Simulation summary

* amorphous InGaZnO_x (In/Ga/Zn molar ratio 5/1/6), O atom (bonded to 2 In and 2 Zn; 2.43 Å from the defect) at an O vacancy holding two H (charge 0; as two H on metals; the missing O was bonded to 4 Zn; nearest metals Zn at 1.9 Å, Zn at 1.9 Å, Zn at 1.9 Å, Zn at 2.2 Å and Ga at 3.5 Å): LAK on r²SCAN geometries (remark: such values missed their lab check; a learned potential made the glass) C_Q(¹⁷O) -4.04 MHz
* amorphous InGaZnO_x (In/Ga/Zn molar ratio 1/1/2), O atom (bonded to 2 Ga and 1 Zn; 3.50 Å from the defect) at an O vacancy with one H 4.8 Å away (charge -1; as H on metal; the missing O was bonded to 1 In and 2 Zn; the metals nearest to the vacant site are In at 1.4 Å, Zn at 2.0 Å, Zn at 2.5 Å, Zn at 3.1 Å and Zn at 3.3 Å): HSE06 on r²SCAN geometries (remark: such values missed their lab check; a learned potential made the glass; metals trap two of the electrons, and in HSE06 such forms are almost never as stable as charge +1) C_Q(¹⁷O) 4.53 MHz
* a-InGaO (In:Ga = 1:2), O atom (bonded to 3 In; 3.99 Å from the defect) at interstitial H (charge +1; as a hydroxyl; nearest metals Ga at 2.4 Å, In at 2.8 Å, Ga at 2.8 Å, In at 3.0 Å and Ga at 3.1 Å): LAK on r²SCAN geometries (remark: such values missed their lab check; a learned potential made the glass) C_Q(¹⁷O) 5.10 MHz
* a-GaZnO (Ga:Zn = 1:2), O atom (bonded to 2 Ga and 1 Zn; 3.25 Å from the defect) at an O vacancy holding one H (charge +1; as H on metal; the missing O was bonded to 1 Ga and 3 Zn; nearest metals Ga at 1.8 Å, Zn at 2.3 Å, Zn at 2.4 Å, Zn at 2.5 Å and Zn at 3.6 Å): r²SCAN (remark: such values missed their lab check; a learned potential made the glass; the sign means little, as η is near 1) C_Q(¹⁷O) 4.29 MHz, quadrupole asymmetry parameter η 0.91